Simulation summary

Compound & Symmetry & Case & Theory & Remark & μ_V of the defect atom (local, > 0 if aligned with the cell moment) [μ_B] \\
\hline
tantalum metal & Im$\bar{3}$m, No. 229 & substitutional vanadium & RPBE & it's magnetic in only some functionals & 0.00 \\
copper dialuminide & I4/mcm, No. 140 & vanadium-on-Al substitution & RPBE & it's magnetic in only some functionals & 1.90 \\